Simulation summary

r²SCAN+rVV10 predicts that BaGe₃ (space group No. 194) has a modulus of elasticity in shear of 20 GPa and an E-modulus of 51 GPa.